Simulation summary

PET-OMAD-S (machine-learned potential) predicts that Ga replacing Ge in chalcopyrite cadmium germanium arsenide (1 in 8) has an energy of substitution of -0.32 eV.
PBE+D3(BJ) gives W replacing Mo (site 1 of 4) in Mo4S5Se3 [No. 156] (1 in 12) an energy of substitution of 0.26 eV.